Simulation summary

Compound; System; Method; Remark; ⟨M–O⟩ bond length of 3-coordinated surface O atoms [Å]; Mean Bader charge q_B of μ_3-O at the surface [e]; ⟨M–O⟩ bond length of 4-coordinated surface O atoms [Å]; Mean Bader charge q_B of μ_4-O at the surface [e]
a free-standing (01-11) film of 6 cation layers cut from hexagonal (P-3m1) La2O3; indexed on a 3.9 × 3.9 × 6.1 Å cell, at +2% biaxial strain, bare; r2SCAN+rVV10; not checked against measurements; 2.47; -1.41; 2.36; -1.35